{"compound": "Ti2C", "space_group": "I41/amd", "system": "O dopant on a C site, sublattice concentration 1/8", "method": "GGA-PBEsol", "density of states N(E) averaged over approximately EF ± 0.4 eV [states/eV per atom]": 0.613}